First-principles data

Task: estimate the r2SCAN+D3(BJ) result for Cs4Cu3AgO4 in Fmm2, No. 42.
Answer: CsAgO–CsCuO mixing energy (I4/mmm endmembers as reference) -0.430 meV per atom